{"compound": "SnCSi₂O₈", "space_group": "Cmmm", "method": "PBE", "mean electron mass [electron masses]": 0.33}